Computed values

Within r2SCAN+rVV10, a Pt(111)/VN(100) junction, coincidence cell 2 is found to have a W_sep of 2.55 J/m2, a smallest cross-interface atomic separation of 2.14 angstrom and a work function difference (Pt minus VN) of 1.98 eV.